Simulation summary

Within r2SCAN+U, LiMg$_{14}$MnO$_{16}$ in Pmmm is found to have an average net Bader charge per Li atom of 0.90 e, an average net Bader charge per Mg atom of 1.74 e, an average net Bader charge per Mn atom of 1.78 e and an average net Bader charge per O atom of -1.69 e.